Simulation summary

ZnAgYCa (F-43m, No. 216) was studied in r2SCAN meta-GGA (remark: doubtful), where its average vF equals 5.051 10⁵ m/s. Within HISS, CdPd3 (Pm-3m, No. 221) (remark: doubtful) is found to have an average vF of 4.713 10⁵ m/s. LaBr2 (R3m, No. 160) was studied in DFT-LDA, where its average vF equals 1.081 10⁵ m/s. Within DFT-LDA, CuZr3 (P4/mmm, No. 123) (remark: doubtful) is found to have an average vF of 2.647 10⁵ m/s. InCu2 (R3m, No. 160) (using the Ag2In cell parameters) was studied in HSE06 hybrid DFT (remark: doubtful), where its average vF equals 11.74 10⁵ m/s. Within BEEF-vdW, hcp Pt (P63/mmc) is found to have an average vF of 3.299 10⁵ m/s.